Calculated properties

Formula & Space group & Method & Result \\
\hline
hexagonal potassium copper telluride (KCuTe) & P6$_{3}$/mmc, No. 194 & an optimally tuned hybrid (PBE-based, with a spin-orbit correction) & excess of the minimum direct energy gap over E$_{g}$ as predicted by the optimally tuned hybrid 0.00 eV \\
Th2N2S & P-3m1 & an optimally tuned hybrid (PBE-based, with a spin-orbit correction) & excess of the minimum direct energy gap over E$_{g}$ as predicted by the optimally tuned hybrid 0.28 eV \\
trigonal Ag$_{2}$TeCl$_{6}$ & P-31m, No. 162 & an optimally tuned hybrid (PBE-based, with a spin-orbit correction) & excess of the minimum direct energy gap over E$_{g}$ as predicted by the optimally tuned hybrid 0.20 eV \\
monoclinic CaB$_{2}$O$_{4}$ (calcium metaborate) & P2$_{1}$/c, No. 14 & an optimally tuned hybrid (PBE-based) & excess of the minimum direct energy gap over E$_{g}$ as predicted by the optimally tuned hybrid 0.00 eV; tuned SR EXX fraction 34.9 %; position variance ⟨r²⟩ − ⟨r⟩² of the tuning Wannier function 0.86 Å² \\